LAK on r²SCAN geometries gives an O atom (bonded to 2 In and 1 Ga; 2.66 Å from the defect) at an O vacancy holding one H (charge -1; as H on metal; the missing O was bonded to 1 In and 2 Ga; nearest metals Ga at 1.6 Å, In at 1.6 Å, Ga at 2.2 Å, In at 3.1 Å and Ga at 3.6 Å) in a-InGaZnO4 cooled at a rate of 3 × 10¹² K/s (remark: such values missed their lab check; a learned potential made the glass; metals trap two of the electrons, and in HSE06 such forms are almost never as stable as charge +1) an oxygen-17 quadrupolar coupling C_Q of 3.58 MHz.
r²SCAN with semicore states gives an O atom (bonded to 1 In, 1 Ga and 2 Zn at 1.87 to 2.32 Å) in In-Ga-Zn oxide (amorphous, 3:1:2 metal atomic ratio) (pristine, quenched model 5) (remark: such values missed their lab check; a learned potential made the glass; the sign means little, as η is near 1) an oxygen-17 quadrupolar coupling C_Q of 2.19 MHz.
LAK on r²SCAN geometries predicts that an O atom (bonded to 1 Ga and 2 Zn; 3.28 Å from the defect) at interstitial H (charge -1; as a hydroxyl; nearest metals In at 2.4 Å, In at 2.6 Å, Zn at 2.6 Å, In at 2.6 Å and In at 3.3 Å) in In-Ga-Zn oxide (amorphous, 2:1:1 metal atomic ratio) (remark: such values missed their lab check; a learned potential made the glass; it may ionize in a larger cell; metals trap two of the electrons, and in HSE06 such forms are almost never as stable as charge +1) has an oxygen-17 quadrupolar coupling C_Q of 4.96 MHz.
LAK on r²SCAN geometries gives an O atom (bonded to 3 In; 3.51 Å from the defect) at an O vacancy (charge 0; the missing O was bonded to 3 In; nearest metals In at 1.7 Å, In at 1.9 Å, In at 2.6 Å, Ga at 3.4 Å and Ga at 3.5 Å) in amorphous indium gallium oxide with an atomic In:Ga ratio of 1:1 (remark: such values missed their lab check; a learned potential made the glass) an oxygen-17 quadrupolar coupling C_Q of 3.93 MHz.
HSE06 on r²SCAN geometries gives an O atom (bonded to 2 In and 1 Ga at 1.83 to 2.14 Å) in In-Ga-Zn oxide (amorphous, 10:1:1 metal atomic ratio) (pristine, quenched model 4) (remark: such values missed their lab check; a learned potential made the glass) an oxygen-17 quadrupolar coupling C_Q of 5.54 MHz.
LAK on r²SCAN geometries gives an O atom (of a hydroxyl; neighbours Ga at 1.83 Å (which has 4 O), In at 2.16 Å (6 O); H at 1.004 Å; 1.0 Å from the defect) at interstitial H (charge +1; as a hydroxyl; nearest metals Ga at 2.3 Å, Ga at 2.5 Å, Ga at 2.6 Å, In at 2.7 Å and In at 3.5 Å) in In-Ga-Zn oxide (amorphous, 2:2:1 metal atomic ratio) (remark: such values missed their lab check; a learned potential made the glass; includes a lasting rearrangement of the glass) an oxygen-17 quadrupolar coupling C_Q of 5.30 MHz and a quadrupole asymmetry parameter η of 0.72.
LAK on r²SCAN geometries predicts that an O atom (bonded to 2 In and 1 Zn; 3.66 Å from the defect) at an O vacancy (charge +2; the missing O was bonded to 2 In and 2 Zn; nearest metals In at 2.2 Å, Zn at 2.2 Å, Zn at 2.2 Å, In at 2.3 Å and Zn at 3.6 Å) in In-Ga-Zn oxide (amorphous, 5:1:6 metal atomic ratio) (remark: such values missed their lab check; a learned potential made the glass; includes a lasting rearrangement of the glass; the sign means little, as η is near 1) has an oxygen-17 quadrupolar coupling C_Q of 3.11 MHz.
HSE06 on r²SCAN geometries predicts that an O atom (bonded to 2 In and 1 Ga; 3.44 Å from the defect) at an O vacancy holding one H (charge -1; as H on metal; the missing O was bonded to 3 In; nearest metals In at 2.1 Å, In at 2.1 Å, In at 2.2 Å, Ga at 3.3 Å and In at 3.3 Å) in amorphous In-Ga-Zn oxide (In:Ga:Zn = 2:1:2) (remark: such values missed their lab check; a learned potential made the glass; metals trap two of the electrons, and in HSE06 such forms are almost never as stable as charge +1) has an oxygen-17 quadrupolar coupling C_Q of 4.66 MHz.
HSE06 on r²SCAN geometries predicts that an O atom (bonded to 1 Ga and 3 Zn; 2.79 Å from the defect) at an O vacancy holding one H (charge -1; as H on metal; the missing O was bonded to 1 In and 3 Zn; nearest metals Ga at 1.5 Å, In at 1.8 Å, Zn at 2.5 Å, Zn at 2.6 Å and Zn at 3.3 Å) in amorphous In-Ga-Zn oxide (In:Ga:Zn = 1:1:4) (remark: such values missed their lab check; a learned potential made the glass; metals trap two of the electrons, and in HSE06 such forms are almost never as stable as charge +1) has an oxygen-17 quadrupolar coupling C_Q of 2.82 MHz.
HSE06 on r²SCAN geometries predicts that an O atom (bonded to 1 Ga and 2 Zn; 2.81 Å from the defect) at interstitial H (charge -1; as a hydroxyl; nearest metals In at 2.6 Å, In at 2.7 Å, In at 2.8 Å, In at 2.8 Å and Zn at 3.1 Å) in amorphous In-Ga-Zn oxide (In:Ga:Zn = 4:2:3) (remark: such values missed their lab check; a learned potential made the glass; it may ionize in a larger cell; metals trap two of the electrons, and in HSE06 such forms are almost never as stable as charge +1; includes a lasting rearrangement of the glass) has an oxygen-17 quadrupolar coupling C_Q of 4.64 MHz.
r2SCAN meta-GGA predicts that an O atom (bonded to 3 Ga; 2.94 Å from the defect) at interstitial H (charge -1; as H on metal; nearest metals Ga at 1.6 Å, Ga at 2.1 Å, Ga at 3.0 Å, Ga at 3.1 Å and Zn at 3.3 Å) in amorphous gallium zinc oxide with an atomic Ga:Zn ratio of 5:1 (remark: such values missed their lab check; a learned potential made the glass; usually not the lowest form at this charge; includes a lasting rearrangement of the glass) has an oxygen-17 quadrupolar coupling C_Q of 5.68 MHz and a quadrupole asymmetry parameter η of 0.21.